With LAK on r2SCAN geometries, we obtain for an O atom (bonded to 2 In, 1 Ga and 1 Zn; 2.99 Å from the defect) at an O vacancy with two H 2.2 and 4.7 Å away (charge +2; as one H on metal and a hydroxyl; the missing O was bonded to 2 In, 1 Ga and 1 Zn; the metals nearest to the vacant site are Zn at 2.0 Å, Ga at 2.1 Å, In at 2.5 Å, In at 2.9 Å and Ga at 3.2 Å) in amorphous In-Ga-Zn oxide (In:Ga:Zn = 1:2:1) (remark: such values missed their lab check; a learned potential made the glass) a ¹⁷O quadrupolar coupling constant C_Q of 2.05 MHz.